Calculated properties

## RbCoCl₃ (space group Pm3̄m, #221)
r2SCAN+U+rVV10 results
volume: 23 Å3/atom

## TlLaOSe (space group C2/m)
r²SCAN results
D_calc: 7.12 g/cm3
decomposition energy (negative if stable): 100 meV/atom
cohesive energy: 5.04 eV per atom

## Lu₆Os₇Ge₅ (space group P6̄2m, #189)
r²SCAN results
highest magnetic moment on any atom: 0.23 μB
saturation magnetisation μ_0M_s: 0.02 T
absolute value of the spin polarization at E_F: 6 %
energetic preference for ferromagnetism over the lowest-lying alternative ordering: 10 meV per magnetic atom

## YZnAsTe (space group P3m1, #156)
r2SCAN+rVV10 results
modulus of elasticity in shear: 33 GPa
Young's modulus E: 85 GPa